First-principles data

SevenNet-l3i5 (machine-learned potential) run on TiSiO₄ (#82) finished: Hill shear modulus = 24.25 GPa, Young's modulus E in the Hill approximation = 67.49 GPa, elastic stiffness c11 = 141.3 GPa, elastic stiffness c12 = 76.73 GPa, elastic stiffness c13 = 93.31 GPa, elastic stiffness c33 = 125.0 GPa
SevenNet-l3i5 (machine-learned potential) run on W-Mo-Ir-Pt compound WMoIrPt (#47) finished: Hill shear modulus = 103.7 GPa, Young's modulus E in the Hill approximation = 279.8 GPa, ν_VRH = 0.349, aggregate compressional wave velocity VP = 4.976 km s⁻¹, transverse sound velocity vt of the polycrystalline aggregate = 2.398 km s⁻¹, elastic Debye temperature θD = 322.9 K